{"compound": "SrPt2Ge(10-10) surface", "space_group": "P63/mmc", "system": "3.8 Å thick", "method": "WC", "remark": "doubtful", "D(E) averaged from about 0.2 eV below to about 0.2 eV above E_F [states/eV per atom]": 1.026}
{"compound": "YAl", "system": "(001) film, thickness ≈ 11 Å, Si substituted for the outermost Al", "method": "HISS", "D(E) averaged from about 0.2 eV below to about 0.2 eV above E_F [states/eV per atom]": 0.616}
{"compound": "Ir2CoGe4", "space_group": "C2/m", "method": "DFT-PBEsol", "D(E) averaged from about 0.2 eV below to about 0.2 eV above E_F [states/eV per atom]": 0.450, "polycrystalline shear modulus in the Voigt-Reuss-Hill approximation [GPa]": 51.47, "E_Hill [GPa]": 137.4, "Poisson's ratio (Hill)": 0.335, "isotropic aggregate V_P [km s⁻¹]": 4.373, "transverse wave speed c_T in a polycrystalline solid [km s⁻¹]": 2.180}
{"compound": "PtZn3(100) surface", "space_group": "I4/mmm", "system": "3.7 Å thick", "method": "DFT-PBEsol", "remark": "doubtful", "D(E) averaged from about 0.2 eV below to about 0.2 eV above E_F [states/eV per atom]": 0.360}
{"compound": "PdZn5", "system": "(010) film, thickness ≈ 12 Å, Cd substituted for the outermost Zn", "method": "DFT-HSE06", "D(E) averaged from about 0.2 eV below to about 0.2 eV above E_F [states/eV per atom]": 0.236}
{"compound": "PdNi", "system": "(11-20) film, thickness ≈ 8 Å, Ru substituted for the outermost Pd", "method": "HSE03", "D(E) averaged from about 0.2 eV below to about 0.2 eV above E_F [states/eV per atom]": 0.303, "degree of spin polarisation around E_F [%]": -30.22, "largest local magnetic moment (spin contribution) [Bohr magnetons]": 2.225}
{"compound": "Ta3Al", "space_group": "Cmcm", "system": "(001) surface, 9.3 Å film", "method": "DFT-r2SCAN", "D(E) averaged from about 0.2 eV below to about 0.2 eV above E_F [states/eV per atom]": 0.723}
{"compound": "Y7Pd2S2(010) surface", "space_group": "Imm2", "system": "7.4 Å thick", "method": "DFT-PBEsol", "D(E) averaged from about 0.2 eV below to about 0.2 eV above E_F [states/eV per atom]": 1.243}
{"compound": "Fe2Ir", "space_group": "Cmcm", "system": "(001) surface, 10.1 Å film", "method": "DFT-PBEsol", "remark": "not the ground state; doubtful", "D(E) averaged from about 0.2 eV below to about 0.2 eV above E_F [states/eV per atom]": 1.198, "degree of spin polarisation around E_F [%]": -9.03, "largest local magnetic moment (spin contribution) [Bohr magnetons]": 2.402}
{"compound": "Ir8Pt", "space_group": "I4/mmm", "method": "DFT-PBEsol", "D(E) averaged from about 0.2 eV below to about 0.2 eV above E_F [states/eV per atom]": 1.008}
{"compound": "Zr2CoGe(001) surface", "space_group": "P21/m", "system": "6.9 Å thick", "method": "r2SCAN+rVV10", "D(E) averaged from about 0.2 eV below to about 0.2 eV above E_F [states/eV per atom]": 0.846}
{"compound": "MoNiB2", "system": "(001) film, approximately 13 Å thick, indexed in the ordered unit cell, with Pt on the outermost Ni sites", "method": "DFT-PBEsol", "D(E) averaged from about 0.2 eV below to about 0.2 eV above E_F [states/eV per atom]": 0.387}
{"compound": "Ir2PdGa3", "space_group": "P4/mmm", "system": "(110) surface, 6.2 Å film", "method": "HISS", "D(E) averaged from about 0.2 eV below to about 0.2 eV above E_F [states/eV per atom]": 0.365}
{"compound": "V4Cr5", "space_group": "I4/mmm", "method": "OFR2", "D(E) averaged from about 0.2 eV below to about 0.2 eV above E_F [states/eV per atom]": 0.770}
{"compound": "GaSb", "system": "(100) film, about 14 Å thick, with Bi for the outermost Sb", "method": "rSCAN", "D(E) averaged from about 0.2 eV below to about 0.2 eV above E_F [states/eV per atom]": 0.414}
{"compound": "RuCo2CuAl4(100) surface", "space_group": "I4/mmm", "system": "7.9 Å thick", "method": "DFT-HSE06", "D(E) averaged from about 0.2 eV below to about 0.2 eV above E_F [states/eV per atom]": 0.266, "degree of spin polarisation around E_F [%]": -11.39, "largest local magnetic moment (spin contribution) [Bohr magnetons]": 1.646}